Calculated properties

CdSn₄Te₅ (space group I4/mmm, No. 139), neutral Cd-on-Te antisite defect (next to 4 Cd and 2 Sn), simulation box of 50 atoms; r2SCAN; average outward displacement of the defect's nearest neighbors 0.143 angstrom; maximum host-atom displacement Δr_max 0.236 angstrom
SrPdSi3 (space group I4mm), (100) surface, 8.5 Å film; PBEsol; work function φ 3.91 eV
L12 Au₃Pt; PBEsol; B0 200 GPa
AsAuN₂Ti₄(112̄0) surface (space group P6̄m2, No. 187), 6.1 Å thick layer; PBEsol; surface energy per unit area 2.01 J/m2
FeMnSn₄ (space group I422, No. 97), Cr replacing Mn, 1 out of 4; r2SCAN; electronic density of states near the Fermi level (within about 0.4 eV) 0.532 states/eV per atom; spin polarization near the Fermi level -20.14 %; total magnetization of the cell 20.2 μB; largest atomic spin magnetic moment 3.432 μB
MoW₂(001) surface (space group Cmcm, No. 63), 4.5 Å thick layer; PBEsol; surface energy per unit area 3.28 J/m2
SrAuBi (space group F-43m), (110) surface, 7.5 Å film; LDA; IP 3.93 eV
CaAg2Se2 (space group P-3m1), Bi substituting for Ca, 1 in 6; PBEsol; substitution energy E_sub 4.39 eV
Gd₂GeO₅ (space group P2₁/c, No. 14), Ta replacing Ge, 1 out of 4; HSE06 (remark: doubtful); total magnetization of the cell 55.5 μB; largest atomic spin magnetic moment 6.847 μB
Co₄Zn(101) surface (space group I4/m, No. 87), 8.9 Å thick layer; r2SCAN; electronic density of states near the Fermi level (within about 0.2 eV) 0.781 states/eV per atom; spin polarization near the Fermi level -57.61 %; largest atomic spin magnetic moment 2.018 μB
AlInZr₂ (space group I4̄m2, No. 119); HSE06; electronic density of states near the Fermi level (within about 0.2 eV) 0.312 states/eV per atom; avg. Fermi velocity vF 4.183 10⁵ m/s
AlNi₄Zn(100) surface (space group C2/m, No. 12), 3.8 Å thick layer; HISS; work function φ 4.10 eV
Ca₂LaN₄Ta (space group Pmn2₁, No. 31), Si replacing N (site 3 of 3), 1 out of 16; HSE06; calculated width of the largest electronic gap close to EF 1.280 eV; calculated occupied-unoccupied gap 0.902 eV; total magnetization of the cell 1 μB; largest atomic spin magnetic moment 0.299 μB
CdCu₂GeS₃Te (space group Cm, No. 8), Mn replacing Cu, 1 out of 8; PBEsol; substitution energy E_sub 0.56 eV
In₂Ta₃Ti₃ (space group I4mm, No. 107); HISS; electronic density of states near the Fermi level (within about 0.4 eV) 0.605 states/eV per atom; mixing enthalpy with respect to P4/mmm Ti₃In and P4/mmm Ta₃In 106.5 meV/atom
Li2HfBr6 (space group P-31m), neutral F interstitial, 27-atom cell; HLE16; total magnetization of the cell 1 μB; largest atomic spin magnetic moment 0.537 μB
GaPd₂Y(110) surface (space group Pnma, No. 62), 7.6 Å thick layer; r2SCAN; surface energy per unit area 1.31 J/m2
Al₃CoIrNi (space group P3m1, No. 156), Ag replacing Ni, 1 out of 6; PBEsol; electronic density of states near the Fermi level (within about 0.4 eV) 0.579 states/eV per atom; largest atomic spin magnetic moment 0.002 μB
Ni₃Sn (space group I4/mmm, No. 139), Bi replacing Sn, 1 out of 8; PET-OMat-S (machine-learned potential); substitution energy E_sub 1.40 eV
AgPdSn₄(101) surface (space group P4/mmm, No. 123), 11.4 Å thick layer; PBEsol; surface energy per unit area 0.60 J/m2
Cl₆PuRb₂(101̄0) surface (space group P3̄m1, No. 164), 12.5 Å thick layer; HLE16; magnetic moment per atom 0.44 μ_B/atom
Hf₅N₅Ti (space group C2/m, No. 12), neutral N-site vacancy (site 3 of 3), 33-atom host supercell, chemical potentials taken from the elemental phases; r²SCAN+SOC (remark: doubtful: it includes the strain energy of another functional's geometry); formation energy E_f 3.85 eV
PtRh₂Sn (space group P4/mmm, No. 123), neutral Sn-site vacancy, simulation box of 32 atoms; HSE06; electronic density of states near the Fermi level (within about 0.4 eV) 0.559 states/eV per atom
TaB2 (space group I41/amd), (100) surface, 9.5 Å film; r²SCAN+rVV10; surface energy per unit area 2.83 J/m2
O₈Pd₃Sb (space group R3̄m, No. 166), neutral O-site vacancy (next to 2 Pd and 1 Sb), simulation box of 24 atoms; HSE06 (remark: doubtful: the average over energy may be far from the value at the Fermi level itself, and can even change the other way); electronic density of states near the Fermi level (within about 0.4 eV) 0.080 states/eV per atom
Br₆K₂Os (space group Fm3̄m, No. 225), neutral interstitial H atom, simulation box of 36 atoms; r2SCAN (remark: doubtful: the cell's symmetry or starting geometry may have kept it from a lower structure); maximum host-atom displacement Δr_max 0.029 angstrom
CdGeLi₂S₄ (space group Fmm2, No. 42); r2SCAN; conduction-band effective mass 0.27 m_0
CdCl₂O₂Pb₂ (space group C2/m, No. 12), ultrathin sheet, 2 layers thick; rev-vdW-DF2; conduction band minimum below the vacuum level 3.36 eV
zinc-blende GaN; HSE06; calculated band gap 3.10 eV [lab value: band gap = 3.23 eV (cubic, 300 K)]
S₂V₃, Ti replacing vanadium (13-fold site) in a sheet, 6.67% Ti doping; r2SCAN (remark: doubtful); work function φ 4.34 eV
IrCo4Ni3 (space group P3m1), (11-20) surface, 5.1 Å film; HSE06; work function φ 4.46 eV
CSc₂Se (space group R3m, No. 160); r2SCAN; calculated band gap 1.01 eV